Computed values

Within DFT-HSE06, tetragonal CrIr5 [No. 123] is found to have a DOS near E_F (about ±0.4 eV) of 0.675 states/eV per atom.
triclinic PdAgF6 [No. 2] was studied in SOGGA (remark: doubtful: the average over energy may be far from the value at the Fermi level itself, and can even change the other way), where its DOS near E_F (about ±0.4 eV) equals 0.571 states/eV per atom.
Within OFR2, a neutral W vacancy (next to 8 Ti and 6 W) in orthorhombic TiW [No. 59] (32-atom cell) is found to have a DOS near E_F (about ±0.4 eV) of 1.332 states/eV per atom.
rhombohedral GeSi15 [No. 146] was studied in DFT (LDA) (remark: doubtful), where its DOS near E_F (about ±0.4 eV) equals 0.169 states/eV per atom.
cubic Sc4SeS3 [No. 221] was studied in DFT-PBEsol, where its DOS near E_F (about ±0.4 eV) equals 0.556 states/eV per atom.
tetragonal V3Au2 [No. 139] was studied in vdW-DF-C09, where its DOS near E_F (about ±0.4 eV) equals 0.799 states/eV per atom.
A neutral Al vacancy (next to 6 Al, 4 Ni and 4 Pt) in RuPtNi2Al4 [P4mm] (32-atom cell) was studied in HISS, where its DOS near E_F (about ±0.4 eV) equals 0.230 states/eV per atom.
Within HISS, a neutral Ru-on-Zr antisite (14-fold site) in trigonal Zr6RuTe2 [No. 157] (27-atom cell) is found to have a DOS near E_F (about ±0.4 eV) of 0.496 states/eV per atom.
Within WC, MgPd2Cu [C2/m] is found to have a DOS near E_F (about ±0.4 eV) of 0.238 states/eV per atom.
Within DFT-r2SCAN, a neutral Ag-on-In antisite (next to 3 Ag and 6 In) in trigonal Au3Ag3In2 [No. 156] (32-atom cell) is found to have a DOS near E_F (about ±0.4 eV) of 0.291 states/eV per atom.
Within DFT-r2SCAN, Bi on the As site (site 1 of 2) in orthorhombic La5As4S [No. 69] (1 in 12) is found to have a DOS near E_F (about ±0.4 eV) of 0.247 states/eV per atom.
Within DFT-r2SCAN, S on the B site in orthorhombic Ti4BN2 [No. 63] (1 in 6) is found to have a DOS near E_F (about ±0.4 eV) of 0.407 states/eV per atom.
A neutral Hf vacancy in cubic HfFe4Al [No. 216] (24-atom cell) was studied in DFT-HSE06, where its DOS near E_F (about ±0.4 eV) equals 0.492 states/eV per atom, its spin polarisation in the vicinity of the Fermi level equals -31.59 %, its net magnetic moment of the simulation cell (spin only) equals 38.71 Bohr magnetons and its maximum local spin moment equals 2.787 Bohr magnetons.
monoclinic Hf3Zr2C2N3 [No. 12] was studied in DFT-HSE06, where its DOS near E_F (about ±0.4 eV) equals 0.186 states/eV per atom.
triclinic Y3NiAl3 [No. 2] was studied in DFT-r2SCAN, where its DOS near E_F (about ±0.4 eV) equals 0.795 states/eV per atom.
Au16CdCu11Zn4 [C2/m] was studied in DFT-PBEsol (remark: doubtful), where its DOS near E_F (about ±0.4 eV) equals 0.303 states/eV per atom.